Simulation summary

a single Co adatom on bare Si(100), with buckled dimers (p(2×2)); r2SCAN+rVV10 (remark: the adatom is metastable, as it's lower once it enters or rearranges the surface; it lies within the top layers, so is no ordinary adatom); distance to the closest Si atom at the energetically most favorable site: 2.21 angstrom; vertical distance above the outermost atom of the clean surface, at the minimum-energy site: -0.66 angstrom; Bader charge q in the most favorable site: -0.66 e; adatom local spin magnetic moment, magnitude, by Hirshfeld analysis at the energetically most favourable site: 0.16 μB